DFT results

Zr5Te in C2/m; DFT-r2SCAN; magnetization M 0.00 μB per atom
BiGeTe3 in P-31m; QSGW; theoretical bandgap energy 0.89 eV
Ca2InN in Cmcm, (001) face; DFT-r2SCAN (remark: on (001), next to Ca and N); r²SCAN co-adsorption energy of adjacent N2 fragments 0.96 eV
Ca3PdCu in P21/m; r²SCAN+rVV10; atomic volume 25.5 Å3/atom
WMnPt6 in P4/mmm; DFT-r2SCAN; atomic volume 15.2 Å3/atom
Sc3Au2Hg3 in P-62m, (11-21) face; the study of adsorption in HSE06 (starting from r²SCAN's structures) (remark: on one of two sides that nearly tie); O adsorption energy (HSE06) -2.122 eV
nickel(II) orthosilicate (Ni2SiO4) in Pnma, neutral vacancy on the oxygen sublattice, O-rich limit; r²SCAN+U; formation enthalpy 5.64 eV
Mg2Hg7 in P-3m1, (10-11) face; DFT-r2SCAN (remark: on (10−11), with the saddle 0.10 eV below the gas); r2SCAN E_act for surface dissociation of H2O (gas-phase initial state) 0.00 eV
BaAg5In in I-4m2; DFT-r2SCAN; average formation energy E_f for a vacancy set 0.73 eV
BaGa in R-3m; r²SCAN+rVV10; E_exfol 44.2 meV/Å^2
1T-tantalum carbosulfide; vdW-DF3-opt2; magnetization M 0.00 μB per atom
RhPd2 in I4/mmm; DFT-PBEsol; shear modulus 83 GPa; elastic modulus 221 GPa
Sc2CdGe2 in P4/mbm, (201) face; DFT-r2SCAN; WF 4.04 eV
LiIn(CO3)2 in R-3; DFT-r2SCAN; magnetization M 0.00 μB per atom
β-NaFeO2-type magnesium silicon nitride, start: r²SCAN; GW (G0W0@r²SCAN); theoretical bandgap energy 6.28 eV [lab value: band gap = 5.6 eV (X-ray emission and absorption)]
Mg2CdSe3 in I-4m2; DFT-HSE06; theoretical lowest direct bandgap 2.81 eV
ZrTi2Ni9 in R-3m, (0001) face, spin-restricted; DFT-r2SCAN; specific surface energy 2.21 J/m²
Zr3Ni2Ge3 in Cmcm, (001) surface, no spin; DFT-r2SCAN; specific surface energy 1.80 J/m²
CdZn3S4 in P-43m, interstitial gallium; r²SCAN, against HSE06's band edges; donor transition level below the conduction band minimum 0.56 eV; acceptor transition level relative to the valence band maximum 2.75 eV; min(ET − EV, EC − ET) for the deepest defect level 1.34 eV
L12 Ni3Pt in Pm-3m, (111) face; DFT-r2SCAN (remark: on (111), O next to Ni, H to Pt); energy barrier for H2O dissociation from the molecularly adsorbed state (r²SCAN) 0.86 eV; r2SCAN E_act for surface dissociation of H2O (gas-phase initial state) 0.43 eV; r²SCAN co-adsorption energy of adjacent H2O fragments -0.44 eV; r2SCAN transition-state energy for H2O dissociation 0.434 eV
Y4In3Ga(AsO4)8 in I-42m; B3LYP; ΔHf -1.96 eV per atom
TmFe3Si2 in P6/mmm, (11-20) face; DFT-r2SCAN; specific surface energy 2.17 J/m²
Ba3Ti3O8 in Cmmm; DFT-r2SCAN (remark: the magnetic order is undecided); magnetization M 0.04 μB per atom
Ti15TaS32 in R-3m, (10-11) face; DFT-r2SCAN; specific surface energy 0.40 J/m²